First-principles data

Compound & Symmetry & Theory & Remark & Alloy formation enthalpy from the R3m parent compounds Sr$_2$IrZn and Sr$_2$IrCd [meV atom⁻¹] \\
\hline
Sr$_6$Ir$_3$Zn$_2$Cd & Cm & SCAN+rVV10 & doubtful: it includes the strain energy of another functional's geometry & 0.339 \\